First-principles data

a-Al<sub>2</sub>O<sub>3</sub> with OH coverage of 7.2 nm⁻², C atom (in C2H6Al; bonded to 3 H and Al; one of 2 alike) of the adsorbed product of the step O-H* + AlMe3 → O-AlMe2* + CH4, coverage 0.90 × 10¹⁴ cm⁻² by r2SCAN+rVV10 (remark: one small patch, and a learned potential made the glass; the surface is metastable, as it has a lower form; the product may have lower forms) → bond length C-H 1.10 Å, bond length C-Al 1.96 Å, height above the adsorbate-free surface's top heavy atom -0.1 Å
adsorbate-free β-Si<sub>3</sub>N<sub>4</sub>(0001), C atom (bonded to H and 2 C; C-C 1.36 to 1.45 Å; 3.1 Å above the adsorbate-free surface's top heavy atom) of adsorbed MgCp2 (with a ligand detached from its metal), coverage 0.67 × 10¹⁴ cm⁻² by r2SCAN+rVV10 (remark: the surface is metastable, as it has a lower form; partly dissociated, with a bond stretched by over 18%; at best metastable, as a reacted form is lower) → bond length C-H 1.08 Å
α-cristobalite SiO<sub>2</sub>(101) surface with 4.9 single silanol groups per nm², C atom (in CH5InN; bonded to 3 H and In) of the adsorbed product of the step O-InMe2* + NH3 → O-InMe(NH2)* + CH4 (earlier: InMe3 binds at O-H and loses Me as CH4), coverage 0.61 × 10¹⁴ cm⁻² by r2SCAN+rVV10 (remark: the product may have lower forms) → bond length C-H 1.09 Å, bond length C-In 2.13 Å, height above the adsorbate-free surface's top heavy atom 2.4 Å
clean (110)-oriented GaAs surface, C atom (bonded to 3 H and C; one of 2 alike) of intact adsorbed iPrOH, coverage 0.74 × 10¹⁴ cm⁻² by r2SCAN+rVV10 → bond length C-H 1.09 Å, bond length C-C 1.51 Å, height above the adsorbate-free surface's top heavy atom 3.2 Å
bare monoclinic-phase ZrO<sub>2</sub> (-111) substrate, C atom (in C4H9S; bonded to 2 H and 2 C; 2.5 Å above the adsorbate-free surface's top heavy atom) of reacted BuSH (split into C4H9S (on Zr) and H (on O)), coverage 0.75 × 10¹⁴ cm⁻² by r2SCAN+rVV10 (remark: other products may be lower) → bond length C-H 1.10 Å, bond length C-C 1.52 Å
clean, distorted cubic TaN(100) surface, C atom (bonded to 2 H, C and Ga, and to Ta of the surface) of intact adsorbed GaEt3, coverage 0.65 × 10¹⁴ cm⁻² by r2SCAN+rVV10 (remark: the thin slab distorts; the surface is metastable, as it has a lower form) → bond length C-H 1.10 Å, bond length C-C 1.53 Å, bond length C-Ga 2.08 Å, bond length C-Ta (to the surface) 2.70 Å, height above the adsorbate-free surface's top heavy atom 2.0 Å